With HSE06 ΔSCF on r2SCAN geometries, we obtain for an O atom (neighbours In at 2.07 Å (which has 6 O), In at 2.10 Å (5 O), In at 2.12 Å (5 O); 2.43 Å from the defect) at an O vacancy (charge +2; the missing O was bonded to 2 In, 1 Ga and 1 Zn; nearest metals Zn at 2.2 Å, In at 2.5 Å, In at 2.6 Å, Ga at 3.0 Å and Ga at 3.3 Å) in amorphous InGaZnO4 of low density (5.53 g/cm³) (remark: not checked against measurements; a learned potential made the glass; includes a lasting rearrangement of the glass; without the cell's charged background, about 0.2 eV higher per unit of positive charge) a core-level O 1s binding-energy shift (relative to its element's mean in the defect-free film) of -0.94 eV. Calculations on W-site Al in 2H-tungsten diselenide with r2SCAN+rVV10 with HSE06 band edges (remark: this method missed its lab check) yield a highest stable charge of 0.00 e. Calculations on an adlayer of atomic H on Mo(111) (1.2 nm² cell) with r2SCAN+rVV10//rev-vdW-DF2 yield a mean formation energy per adsorbate (17.5 per nm², against H2(g)) of -0.55 eV. With CCSD(T)//ωB97X-D3(BJ), we obtain for the gas-phase dissociative ionization e⁻ + GeH2(C2H4) → GeH2⁺ (as loosely held pieces) + C2H4 + 2 e⁻ (remark: not checked against measurements) a thermochemical threshold energy at 0 K of 9.59 eV. With harmonic transition-state theory on RPBE//rev-vdW-DF2, we obtain for the reaction CCHCHC* → CCHCC* + H* on Rh(211) a log10 of the forward rate constant in s⁻¹ (200 °C) of 1.5, a log10 of the forward rate constant in s⁻¹ (300 °C) of 3.6, a log10 of the forward rate constant in s⁻¹ (400 °C) of 5.2 and a log10 of the backward rate constant in s⁻¹ (300 °C, per site at unit coverages) of 7.7. With rev-vdW-DF2, we obtain for SiHI bound to the Si-terminated (210) face of TiSi (unit cell with b < c < a) a net Bader charge on the adsorbate of -0.58 e, a work function change on adsorption (one adsorbate per 0.97 nm²) of 0.10 eV and a highest harmonic wavenumber of the adsorbate of 1630 cm-1. With PBEsol at r2SCAN's lattice, we obtain for a defect pair of Y-site Hf and O-site N in cubic yttrium oxide (space group Ia-3) (charge +1, C1 symmetry, local vibrational mode: the only one, mainly a stretch of Hf-N) (remark: its lab check passed, but had no case like this; may lie within the host's longitudinal optical band) a harmonic wavenumber of 621 cm-1. With transition-state theory on r2SCAN-D4//PBE0-D3(BJ) with Lindemann falloff, we obtain for the gas-phase reaction Al(iPr-amd)I2 → AlHI2 + CH3CH(CH3)NC(CH3)NC(CH3)CH3 (iPr-amd: N,N'-diisopropylacetamidinate) (remark: the same calculation in ωB97M-V missed its lab check on main-group rates; the saddle lies below the separated products; a bond opens before this saddle, over an unknown barrier) a log10 of an upper bound on the rate constant in s⁻¹ (300 °C, in 100 Pa of N2) of -7.7. With r²SCAN, we obtain for a defect pair of Si-site B and an O vacancy in α-quartz silica (charge +1, C1 symmetry, local vibrational mode: the 3rd highest of 4, in a phonon gap) (remark: its lab check passed, but had no case like this) a harmonic wavenumber of 931 cm-1 and a harmonic wavenumber (¹⁰B in place of ¹¹B at the defect's B) of 938 cm-1. Calculations on the band of the antisymmetric Si-N stretch of NH bonded to two Si (one mode per cell) at the reacting site after the step N-H* + SiH2I2 → N-SiH2I* + HI on β-Si3N4(0001) functionalized with NH2 at 6.0/nm² and NH at 6.0/nm² (A_cell = 1.5 nm²) with r2SCAN+rVV10 (remark: such values missed their lab check in r2SCAN+rVV10; the product may have lower forms) yield a harmonic wavenumber of 992 cm-1. Calculations on a defect pair of O-site C and an O vacancy in α-alumina (in the lowest-energy configuration along its migration path) with GGA-PBEsol (remark: a rival form or path lies close; not checked against measurements) yield a relaxation volume (charge -2, Fermi level at the valence band top) of 10.2 Å³ and a relaxation volume (charge -2, Fermi level at the conduction band bottom) of -6.2 Å³. With DD-r2SCAN, we obtain for interstitial F next to interstitial H in bixbyite In2O3 (space group Ia-3) (in its lowest form at each charge) (remark: not checked against measurements) a relaxation volume (charge +1, Fermi level at the valence band top) of 10.8 Å³ and a relaxation volume (charge +1, Fermi level at the conduction band bottom) of 16.5 Å³. Calculations on polar orthorhombic (space group No. 29) Hf0.5Zr0.5O2 with Si on 6.25% of cation sites and uncompensated V_O on 3.12% of the O sublattice (unstressed, disorder represented by a single Hf15Zr15Si2O62 quasirandom cell) with r²SCAN (remark: not checked against measurements; the polar phase is strongly distorted) yield a mean static permittivity (at fixed strain) of 27.2, a mean optical permittivity of 5.06, a static permittivity along the long axis a (at fixed strain) of 19.6, a static permittivity along b (at fixed strain) of 29.3 and a static permittivity along the polar axis c (at fixed strain) of 32.9. Calculations on gaseous Mo(EtCp)H2⁻ (anion of: (ethylcyclopentadienyl)dihydridomolybdenum) with ωB97M-V//ωB97X-D3(BJ) (remark: a ground state's spin is unsure) yield a ground-state spin multiplicity of 5. Calculations on the decomposition of adsorbed AlH(N(CH3)3) into adsorbed Al(N(CH3)3) and an adsorbed H atom on Cu(111) with RPBE//rev-vdW-DF2 (remark: this method puts whole depositions too far uphill) yield a reaction energy (each species adsorbed separately) of 0.14 eV. With r2SCAN+rVV10, we obtain for Mg and Hf co-doped wurtzite AlN (8.33% and 8.33% of cation sites, respectively) ((0001) film, εxx = εyy = -1%, single SQS cell (Al40Mg4Hf4N48), single ferroelectric domain) a clamped-ion piezoelectric constant e33 of -0.49 C/m², an internal-strain part of the piezoelectric constant e33 of 2.17 C/m² and a clamped-ion elastic constant C33 of 451 GPa. Calculations on a C atom (bonded to 3 H and C) of intact adsorbed SiMe3(OEt) on amorphous HfO2 with 6.7 OH per nm² (coverage 0.84 per nm²) with HSE06 ΔSCF on r2SCAN+rVV10 geometries (remark: not checked against measurements; one small patch, and a learned potential made the glass) yield a core-level C 1s binding-energy shift (relative to C bonded to 3 H and C in gaseous SiMe3(OEt)) of -0.74 eV. Calculations on the decomposition of surface-bound CH3C(CH)C(CH2)CH3 to surface-bound CH3C(C)C(CH2)CH3 and hydrogen adatom on Ru(0001) with harmonic transition-state theory on r2SCAN+rVV10//rev-vdW-DF2 (remark: the same calculation in rev-vdW-DF2 missed its lab check on barriers) yield a log10 of the forward rate constant in s⁻¹ (200 °C) of 11.4, a log10 of the forward rate constant in s⁻¹ (300 °C) of 11.8, a log10 of the forward rate constant in s⁻¹ (400 °C) of 12.0 and a log10 of the backward rate constant in s⁻¹ (300 °C, per site at unit coverages) of 7.8. Calculations on Si–O bond cleavage in Si(OSiH3)F2-OSiH3 (a cluster model of SiO2) by NH3 in aqueous solution (microsolvated by 3 extra waters, 1 mol/L etchant, associative route) with ωB97M-V/SMD//B3LYP-D4 (remark: this method missed its lab check) yield a Gibbs energy barrier at 25 °C (largest rise from the reactants or any minimum reached first, even off the path) of 65.1 kJ/mol, a log10 of the Eyring rate per bond in s⁻¹ (25 °C, 1 mol/L of etchant) of 1.4 and a log10 of the second-order Eyring rate constant per bond in L mol⁻¹ s⁻¹ (25 °C, dilute limit) of 4.2. Calculations on Sr-site Y in cubic strontium titanate (best-case growth conditions for incorporation, μ_Y = -2.81 eV and μ_Sr = -2.26 eV with the elemental standard states as zero) with r2SCAN with HSE06 band edges (remark: not checked against measurements) yield a formation energy with Fermi level at valence band top (charge +1) of -3.07 eV and a formation energy with Fermi level in mid gap of -1.40 eV. With HSE, we obtain for Cs (cesium) (space group Fm-3m) (crystal structure from r2SCAN) a mean Fermi velocity of 6.80 ×10⁵ m/s. With ωB97M-V without VV10//ωB97X-D3(BJ), we obtain for gaseous V(NMe2)4 (name: tetrakis(dimethylamido)vanadium) (remark: not checked against measurements) a mean static electronic polarizability of 27.5 Å³. Calculations on thermal ALD of RhAl on Al/Rh-terminated RhAl(110) from RhCp(CO)2, then Al(N(CH3)2)3, then H2 (doses: 10 Pa for 2 s then 100 Pa for 10 s then 100 Pa for 10 s, with 5 s purges) with a mean-field microkinetic model on r2SCAN+rVV10//rev-vdW-DF2 (worse than guessing on published processes) (remark: this model missed its lab check; the model has no sink for the precursor's carbon, so any that stays limits growth; self-limited growth, with solid C favoured) yield a net Al growth per cycle (200 °C) of 2.8 atoms/nm² and a net Rh growth per cycle (200 °C) of 2.8 atoms/nm². With GGA-PBEsol, we obtain for an isolated Cu atom adsorbed on W(110) covered by two pseudomorphic Nb overlayers (remark: the same calculation in r2SCAN+rVV10 missed its lab check on metal adatoms; the added element's arrangement is assumed) an adsorption energy from the free atom (negative if bound) of -3.727 eV.